DFT results

- CaCu5-type NdPt₅: r²SCAN upper limit of the phonon spectrum 243 cm-1, arithmetic mean of the phonon frequencies 113 cm-1, Debye temperature Θ_D based on the mean phonon frequency ⟨ω⟩ 216 K, width of the largest phonon bandgap 0 cm-1, zero-point energy correction 20.9 meV/atom, specific heat capacity at constant volume c_V (T = 298 K) 0.130 J/(g K)